Calculated properties

revTPSS predicts that Mo_Cr (site 2 of 4) in Ta₃Cr₈Ga [P3m1] (1 of 24 replaced) (remark: doubtful: it includes the strain energy of another functional's geometry) has an energy of substitution of 0.41 eV.
r2SCAN-L gives v_Mo⁰ in MgMo₂Si₂ [P4/mbm] (supercell size: 30 atoms) a density of states within about 0.4 eV of the Fermi energy of 0.318 states/eV per atom.
r2SCAN+rVV10 gives Ga_Fe⁰ in Fe₃GaSn₂ [P6/mmm] (supercell size: 36 atoms) (remark: doubtful) a total spin magnetic moment of the cell of 3.008 μB.
r2SCAN+rVV10 gives the (010) MgY₃Pd₂CuAl₂ surface [Amm2] (18.5 Å thick) a density of states within about 0.2 eV of the Fermi energy of 0.629 states/eV per atom.
GGA-PBEsol predicts that Y₃Zn₂Ga [P3̄m1] has an enthalpy of formation of -0.47 eV atom⁻¹.
r²SCAN gives the (110) Ta₂WMn surface [Fm3̄m] (11.1 Å thick) (remark: doubtful) an E_vac − EF of 4.80 eV.
HSE predicts that the (010) surface of BaHOCl [Pnma] (7.1 Å film) has a theoretical lowest direct bandgap of 5.524 eV.
r²SCAN predicts that the (101̄0) Sc₃FeIn₃Ge₂ surface [P6̄2m] (6.1 Å thick) has an E_vac − EF of 3.82 eV.
r²SCAN gives the (101̄0) PdAuSb₂ surface [P3̄m1] (3.7 Å thick) a surface formation energy of 0.40 J/m2.
GGA-PBEsol predicts that the (112̄0) Au₂CuSn₃ surface [P6₃22] (3.7 Å thick) has a surface formation energy of 0.65 J/m2.
HSE predicts that KYO₂ [P6₃/mmc] has a cell length a of 3.449 Å, a cell length c of 12.44 Å, a mass density of 4.146 g/cm^3, a mean nearest-neighbour (NN) spacing of 2.423 Å and a min. internuclear distance of 2.299 Å.
GGA-PBEsol predicts that Al4Si [I4/m] has a mean atomic volume of 15.7 Å³/atom.
r2SCAN+D3(BJ) predicts that a neutral Li interstitial in CaSb2O4 [C2/m] (28-atom cell, from the pure elements) has an E_form of -0.24 eV.
GGA-PBEsol gives Al_Ti⁰ (next to 2 Al and 10 Ti) in Ti₇Al [Fm3̄m] (32-atom supercell, Ti-rich conditions) an E_form of -0.19 eV.
LDA gives the (100) Sc₃Pd₂ surface [P4/mbm] (3.6 Å thick) a density of states within about 0.2 eV of the Fermi energy of 1.271 states/eV per atom.
r²SCAN predicts that SrZrSb₂O₈ [Cmmm] has a mean atomic volume of 13.3 Å³/atom.
AM05 predicts that the (112̄0) Hf₄GeC₂Bi surface [P6̄m2] (8.3 Å thick) (remark: doubtful: it includes the strain energy of another functional's geometry) has a surface formation energy of 2.06 J/m2.
GGA-PBEsol predicts that Nᵢ⁰ in Ni₄CuIn [F4̄3m] (24-atom simulation cell, with respect to the elemental phases) (remark: not the ground state; doubtful) has an E_form of 0.94 eV.
r²SCAN gives SrCuGaN [P4/nmm] (remark: doubtful) a density of states within about 0.2 eV of the Fermi energy of 0.260 states/eV per atom.
HSE predicts that v_P⁰ (site 5 of 6) in In₅Ga₃P₆As₂ [Pm] (supercell size: 32 atoms) has a theoretical maximum gap around the Fermi energy of 0.343 eV and a theoretical E_LUMO − E_HOMO of 0.000 eV.
HSEsol predicts that the (001) SrPO₃F surface [P2₁/c] (3.4 Å thick) has a valence band maximum below the vacuum level of 7.70 eV.
PET-MAD-S 1.6 (machine-learned potential) predicts that the (101) surface of MgNb2Rh3 [P4/mmm] (11.2 Å film) has a surface formation energy of 2.22 J/m2.
GGA-PBEsol predicts that Ca₄Ni₃Bi₈ [P4̄m2] has a density of states within about 0.4 eV of the Fermi energy of 0.668 states/eV per atom.
SOGGA predicts that the (100) surface of ScRhCuSi2 [I-4m2] (7.7 Å film) has a theoretical band gap Eg of 0.00 eV.